DFT results

DFT (PBE) predicts that Ga4AlPSb4 (Cm) has a calculated highest occupied to lowest unoccupied eigenvalue gap of 0.059 eV.
DFT (PBEsol) gives Se substituting for P (site 1 of 2) in NbP (Imm2) (under +0.75% of biaxial strain in the (100) plane, 1 in 18) a calculated highest occupied to lowest unoccupied eigenvalue gap of 0.000 eV.
HSE06@PBE gives trigonal BiSbTe2 (P3m1, No. 156) (remark: doubtful: the step to a band edge, which was taken from another method's bands, may not hold here) a calculated highest occupied to lowest unoccupied eigenvalue gap of 0.110 eV.
HSE06 hybrid DFT predicts that a neutral Te vacancy (site 2 of 2) in Mo2SSeTe2 (P3m1) (24-atom cell) has a calculated highest occupied to lowest unoccupied eigenvalue gap of 0.000 eV.
DFT (PBEsol) gives a gallium-for-scandium substitution (site 1 of 3) in monoclinic N6Sc5Y (P2/m, No. 10) (site fraction 1/10) a calculated highest occupied to lowest unoccupied eigenvalue gap of 0.073 eV.
r2SCAN0 predicts that a vanadium-for-mercury substitution (next to 4 Te) in trigonal Hg3STe2 (P3m1, No. 156) (site fraction 1/12) (remark: doubtful: the moment doesn't fit the electron count, so bands are partly filled on this k-mesh) has a calculated highest occupied to lowest unoccupied eigenvalue gap of 0.000 eV, a total spin moment per cell of 2.5 Bohr magnetons and a largest atomic spin magnetic moment of 2.451 Bohr magnetons.
PBE0@PBE gives cubic BiF6K (Ia-3, No. 206) a calculated highest occupied to lowest unoccupied eigenvalue gap of 5.779 eV.
DFT-LDA predicts that a neutral carbon-on-silicon antisite defect (site 4 of 4) in orthorhombic CGe5Si6 (Pmm2, No. 25) (supercell of 48 atoms) has a calculated highest occupied to lowest unoccupied eigenvalue gap of 0.019 eV.
HSE06 hybrid DFT gives neutral hydrogen at an interstitial site in monoclinic C (C2/m, No. 12) (supercell of 36 atoms) a calculated highest occupied to lowest unoccupied eigenvalue gap of 0.018 eV, a total spin moment per cell of 1 Bohr magnetons and a largest atomic spin magnetic moment of 0.371 Bohr magnetons.
HSE06 hybrid DFT predicts that a selenium-for-bromine substitution in a sheet of AuBr (site fraction 1/18) (remark: doubtful: the k-mesh, or the interpolation on it, may be too coarse) has a calculated highest occupied to lowest unoccupied eigenvalue gap of 0.502 eV, a total spin moment per cell of 1 Bohr magnetons and a largest atomic spin magnetic moment of 0.474 Bohr magnetons.
PBE+D3(BJ) gives Zn substituting for Al in AlBNP (P3m1) (1 in 9) a calculated highest occupied to lowest unoccupied eigenvalue gap of 0.000 eV.
DFT-LDA predicts that a neutral nitrogen monovacancy (site 2 of 2) in beta-N4Si3 (P63/m, No. 176) (supercell of 28 atoms) has a calculated highest occupied to lowest unoccupied eigenvalue gap of 0.000 eV.
DFT (PBEsol) predicts that a neutral Sb vacancy (site 3 of 3) in Ga2Al4As2PSb3 (Pm) (48-atom cell) has a calculated highest occupied to lowest unoccupied eigenvalue gap of 0.000 eV.
DFT-LDA gives monoclinic ordered Cd0.6Hg0.4Te (Cm, No. 8) a calculated highest occupied to lowest unoccupied eigenvalue gap of 0.000 eV.
optB88-vdW gives a neutral selenium monovacancy (site 4 of 4) in monoclinic Mo3S4Se4W (Cm, No. 8) (supercell of 24 atoms) a calculated highest occupied to lowest unoccupied eigenvalue gap of 0.142 eV.
DFT (PBE) predicts that a neutral silicon monovacancy (site 4 of 6) in triclinic Ge5Si6Sn (P1, No. 1) (supercell of 24 atoms) has a calculated highest occupied to lowest unoccupied eigenvalue gap of 0.000 eV.
PBE0@PBE predicts that orthorhombic BC15Li16 (Fmm2, No. 42) has a calculated highest occupied to lowest unoccupied eigenvalue gap of 2.864 eV and a largest atomic spin magnetic moment of 0.137 Bohr magnetons.
DFT (PBE) gives trigonal Pb2Se3Sn (P-3m1, No. 164) a calculated highest occupied to lowest unoccupied eigenvalue gap of 0.111 eV.
PBEsol+U predicts that an aluminum-for-zinc substitution in trigonal ordered Cd0.5Zn0.5O (P3m1, No. 156) (-2.4% biaxial strain in the (0001) plane (indexed on the ordered cell), 1 in 9) has a calculated highest occupied to lowest unoccupied eigenvalue gap of 0.000 eV.
DFT-LDA predicts that Sn substituting for As (site 3 of 3) in Al2PAs (Cm) (8.33% Sn) has a calculated highest occupied to lowest unoccupied eigenvalue gap of 0.000 eV.
GFN1-xTB (tight binding) gives Ge5Si (P3m1) a calculated highest occupied to lowest unoccupied eigenvalue gap of 0.078 eV.
AM05 predicts that Mg substituting for Si (site 3 of 4) in SiGe (P1) (1 in 16) has a calculated highest occupied to lowest unoccupied eigenvalue gap of 0.000 eV.
DFT-LDA predicts that Cl substituting for Se (site 1 of 2) in MoSSe (P-6m2) (1 in 12) has a calculated highest occupied to lowest unoccupied eigenvalue gap of 0.000 eV.
DFT-LDA predicts that a fluorine-for-oxygen substitution in orthorhombic NNaO2 (Imm2, No. 44) (site fraction 1/16) has a calculated highest occupied to lowest unoccupied eigenvalue gap of 0.696 eV.
DFT (PBEsol) predicts that an antimony-for-silicon substitution (site 4 of 6) in monoclinic CSi (Cm, No. 8) (16.7% Sb doping) has a calculated highest occupied to lowest unoccupied eigenvalue gap of 0.000 eV.
PW91 predicts that HfSiSe (P4/nmm) (under -1% of biaxial strain in the (001) plane) has a calculated highest occupied to lowest unoccupied eigenvalue gap of 0.000 eV.
DFT (PBE) gives an antimony-for-tellurium substitution (site 2 of 4) in orthorhombic PbSeSn4Te4 (Fmm2, No. 42) (site fraction 1/12) a calculated highest occupied to lowest unoccupied eigenvalue gap of 0.000 eV.
TPSS predicts that a neutral silicon-on-aluminum antisite defect in tetragonal AlLaSi (I41md, No. 109) (supercell of 30 atoms) has a calculated highest occupied to lowest unoccupied eigenvalue gap of 0.000 eV.
rVV10 gives an iodine-for-tellurium substitution (site 3 of 3) in tsumoite (BiTe) (site fraction 1/18) a calculated highest occupied to lowest unoccupied eigenvalue gap of 0.000 eV and a calculated width of the largest electronic gap close to E_F of 0.205 eV.
HSE06 hybrid DFT gives a chlorine-for-nitrogen substitution in rhombohedral Al6C3N2 (R-3m, No. 166) (site fraction 1/6) a calculated highest occupied to lowest unoccupied eigenvalue gap of 0.000 eV.
DFT (PBEsol) gives Ga substituting for Si (site 5 of 6) in SnSi6C7 (R3m) (16.7% Ga) a calculated highest occupied to lowest unoccupied eigenvalue gap of 0.000 eV.
SCC-DFTB (tight binding) gives a neutral monovacancy (site 1 of 2) in R8 Si (32-atom supercell at -1% (0001) epitaxial strain) a calculated highest occupied to lowest unoccupied eigenvalue gap of 0.000 eV.